hydroxylated (101) face of α-cristobalite SiO2 with 4.9 OH nm⁻² present as single silanols, band of the Si-O stretch of OH bonded to Si (mixed with the motion of the slab's own bonds; one mode per cell) at the reacting site before the step O-HfCl3* + MeOH → O-HfCl2(OMe)* + HCl (earlier: HfCl4 binds at O-H and loses Cl as HCl), 1.6 nm² cell by r2SCAN+rVV10 (remark: not checked against measurements) → integrated IR absorption intensity per cell, polarised along the surface normal 10 km/mol